Simulation summary

Calculations on Au on Si's site next to interstitial Na in diamond cubic Si (Fd-3m) (charge -1, spin 1/2, about C1 symmetry, nucleus: Si with 4 Si at 2.36 to 2.37 Å, 3.84 Å from the atom with the most spin) with HSE06 (remark: the isotropic part lacks core polarization) yield a Si-29 contact hyperfine constant of -26.8 MHz and a b(²⁹Si) (A∥ = a + 2b) of -4.09 MHz.

With DD-PBE0 on HSE06 geometries, we obtain for a complex of a Sc substitutional on Si and the C self-interstitial in 4H-CSi (4H polytype, charge 0, spin 1/2, on the quasi-cubic site of Si, about Cs symmetry, nucleus: Si with 4 C at 1.75 to 1.86 Å, 2.82 Å from the atom with the most spin) (remark: the isotropic part lacks core polarization) a Si-29 contact hyperfine constant of -80.4 MHz and a b(²⁹Si) (A∥ = a + 2b) of -12.4 MHz.